| Compound | System | Theory | Remark | Result |
|---|---|---|---|---|
| the gas-phase abstraction Ru(cymene)(chd) + H → Ru(cyclo[CH2CHCHCHCHCH])(cymene) + H2 | chd: 1,3-cyclohexadiene, cymene: p-cymene | transition-state theory with Eckart tunneling on ωB97M-V//ωB97X-D3(BJ) | not checked against measurements | log10 rate constant (cm3 molecule-1 s-1, 100 °C, high-P limit) -13.0; log10 rate constant (cm3 molecule-1 s-1, 200 °C, high-P limit) -12.6; log10 rate constant (cm3 molecule-1 s-1, 300 °C, high-P limit) -12.3; log10 rate constant (cm3 molecule-1 s-1, 400 °C, high-P limit) -12.0 |
| the gas-phase reaction CoCp(CO)2 + SiH(NH2)3 → CoH(CO)2 + Si(NH2)3(cyclo[CHCHCHCHCH]) | second reactant: a molecular model of a hydride on nitride; surface modeled: silicon nitride | transition-state theory with Eckart tunneling on PBE0-D3(BJ)//ωB97X-D3(BJ) | not checked against measurements; another of the model's groups binds in the highest saddle, which may lie too low; needs a change of spin, so may be far slower | log10 k_HPL (triplet pathway, T = 100 °C, k in cm³/molecule/s) -32.5; log10 k_HPL (triplet pathway, T = 200 °C, k in cm³/molecule/s) -28.0; log10 k_HPL (triplet pathway, T = 300 °C, k in cm³/molecule/s) -25.7; log10 k_HPL (triplet pathway, T = 400 °C, k in cm³/molecule/s) -24.1 |
| formation of WOCl3 and CH3Cl from WOCl4 and CH3 via gas-phase abstraction | - | transition-state theory with Eckart tunneling on CCSD(T)//ωB97X-D3(BJ) | not checked against measurements; strong spin-orbit coupling is left out; its basis overbinds saddles with such heavy atoms, so the barrier is probably too low | log10 rate constant (cm3 molecule-1 s-1, 100 °C, high-P limit) -15.0; log10 rate constant (cm3 molecule-1 s-1, 200 °C, high-P limit) -14.4; log10 rate constant (cm3 molecule-1 s-1, 300 °C, high-P limit) -14.0; log10 rate constant (cm3 molecule-1 s-1, 400 °C, high-P limit) -13.6 |
| gas-phase reaction Ru(cymene) + Si(OH)4 → RuH(OSi(OH)3)(cymene) | second reactant: a molecular model of a silanol, in a model with no Si-H; surface modeled: silica; cymene: p-cymene | transition-state theory with Eckart tunneling on r2SCAN-D4//ωB97X-D3(BJ) (ωB97X-V for some structures) | not checked against measurements; another of the model's groups binds in the highest saddle, which may lie too low; needs a change of spin, so may be far slower; overstated, as the saddle lies below the reactants | base-10 logarithm of the bimolecular rate constant in cm³ molecule⁻¹ s⁻¹ for the singlet path at 100 °C in the high-pressure limit -9.8; base-10 logarithm of the bimolecular rate constant in cm³ molecule⁻¹ s⁻¹ for the singlet path at 200 °C in the high-pressure limit -11.1; base-10 logarithm of the bimolecular rate constant in cm³ molecule⁻¹ s⁻¹ for the singlet path at 300 °C in the high-pressure limit -12.1; base-10 logarithm of the bimolecular rate constant in cm³ molecule⁻¹ s⁻¹ for the singlet path at 400 °C in the high-pressure limit -12.8 |
| protolytic elimination of H2 from SiH4 + HCl to form SiH3Cl in the gas phase | - | transition-state theory with Eckart tunneling on CCSD(T)//ωB97X-D3(BJ) | the same calculation in ωB97M-V missed its lab check on rates | log10 rate constant (cm3 molecule-1 s-1, 100 °C, high-P limit) -35.1; log10 rate constant (cm3 molecule-1 s-1, 200 °C, high-P limit) -30.2; log10 rate constant (cm3 molecule-1 s-1, 300 °C, high-P limit) -26.9; log10 rate constant (cm3 molecule-1 s-1, 400 °C, high-P limit) -24.6 |
| the gas-phase ligand exchange Cu(iPr-amd) + Al(CH3)2Cl → CuCl + Al(iPr-amd)(CH3)2 | iPr-amd: N,N'-diisopropylacetamidinate | transition-state theory with Eckart tunneling on PBE0-D3(BJ)//ωB97X-D3(BJ) | not checked against measurements; in ωB97M-V at 300 °C it's limited by collisions, so only an upper bound; overstated, as the saddle lies below the reactants; the pair may be trapped as a complex | log10 rate constant (cm3 molecule-1 s-1, 100 °C, high-P limit) -9.6; log10 rate constant (cm3 molecule-1 s-1, 200 °C, high-P limit) -9.5; log10 rate constant (cm3 molecule-1 s-1, 300 °C, high-P limit) -9.5; log10 rate constant (cm3 molecule-1 s-1, 400 °C, high-P limit) -9.4 |
| homogeneous gas-phase silylation step TaF5 + Si2H6 → Ta(SiH3)F4 + SiH3F | - | transition-state theory with Eckart tunneling on PW6B95-D3(BJ)//ωB97X-D3(BJ) | not checked against measurements | log10 rate constant (cm3 molecule-1 s-1, 100 °C, high-P limit) -27.8; log10 rate constant (cm3 molecule-1 s-1, 200 °C, high-P limit) -25.0; log10 rate constant (cm3 molecule-1 s-1, 300 °C, high-P limit) -23.1; log10 rate constant (cm3 molecule-1 s-1, 400 °C, high-P limit) -21.8 |
| gas-phase ligand exchange Ru(dmpd)2 + Al(CH3)3 → Ru(dmpd)(CH3) + Al(dmpd)(CH3)2 | dmpd: 2,4-dimethylpentadienyl | transition-state theory with Eckart tunneling on r2SCAN-D4//ωB97X-D3(BJ) | not checked against measurements; in ωB97M-V at 300 °C it's limited by the products' separation, so only an upper bound | log10 rate constant (cm3 molecule-1 s-1, 100 °C, high-P limit) -36.7; log10 rate constant (cm3 molecule-1 s-1, 200 °C, high-P limit) -30.3; log10 rate constant (cm3 molecule-1 s-1, 300 °C, high-P limit) -26.2; log10 rate constant (cm3 molecule-1 s-1, 400 °C, high-P limit) -23.2 |
| gas-phase reaction Ru(C2H5)Cp(CO)2 + cyclo[CH2SiH2CH2SiH2] → Ru(CH2SiH2CH2SiH2CH2CH3)Cp(CO)2 | second reactant: a molecular model of a carbosilane ring of two Si; surface modeled: a low-k organosilicate | transition-state theory with Eckart tunneling on ωB97M-V//ωB97X-D3(BJ) | not checked against measurements; part of the path wasn't followed, so the barrier may be higher | log10 rate constant (cm3 molecule-1 s-1, 100 °C, high-P limit) -47.4; log10 rate constant (cm3 molecule-1 s-1, 200 °C, high-P limit) -40.7; log10 rate constant (cm3 molecule-1 s-1, 300 °C, high-P limit) -36.3; log10 rate constant (cm3 molecule-1 s-1, 400 °C, high-P limit) -33.2 |
| homogeneous gas reaction SiCl4 + SiF2 → SiCl3SiClF2 (bond insertion) | - | transition-state theory with Eckart tunneling on PW6B95-D3(BJ)//ωB97X-D3(BJ) | the same calculation in ωB97M-V missed its lab check on rates; may be far slower at low pressure | log10 rate constant (cm3 molecule-1 s-1, 100 °C, high-P limit) -23.2; log10 rate constant (cm3 molecule-1 s-1, 200 °C, high-P limit) -21.3; log10 rate constant (cm3 molecule-1 s-1, 300 °C, high-P limit) -20.0; log10 rate constant (cm3 molecule-1 s-1, 400 °C, high-P limit) -19.1 |
| the gas-phase protolysis NbF5 + H2O2 → Nb(OOH)F4 + HF | - | transition-state theory with Eckart tunneling on ωB97M-V//ωB97X-D3(BJ) | this method missed its lab check on rates | log10 rate constant (cm3 molecule-1 s-1, 100 °C, high-P limit) -17.1; log10 rate constant (cm3 molecule-1 s-1, 200 °C, high-P limit) -16.4; log10 rate constant (cm3 molecule-1 s-1, 300 °C, high-P limit) -15.9; log10 rate constant (cm3 molecule-1 s-1, 400 °C, high-P limit) -15.5 |
| gas-phase abstraction Si(CH3)3(N(CH3)2) + OH → Si(CH2)(CH3)2(N(CH3)2) + H2O | - | transition-state theory with Eckart tunneling on PBE0-D3(BJ)//ωB97X-D3(BJ) | - | log10 rate constant (cm3 molecule-1 s-1, 100 °C, high-P limit) -11.1; log10 rate constant (cm3 molecule-1 s-1, 200 °C, high-P limit) -11.6; log10 rate constant (cm3 molecule-1 s-1, 300 °C, high-P limit) -11.9; log10 rate constant (cm3 molecule-1 s-1, 400 °C, high-P limit) -12.1 |